- cubic ZnS (F-43m) with Al on 3.12% of the Zn sites (8.0×10²⁰ cm⁻³), periodic array of neutral dopants, at the undoped r2SCAN lattice, no spin-orbit coupling: LAK on r2SCAN geometries (remark: the same calculation in HSE06 missed its lab check; the sampled k-points may miss some valleys) conduction-electron optical mass m$_{opt}$ 0.470 mₑ, ω$_p$ (unscreened) 1.53 eV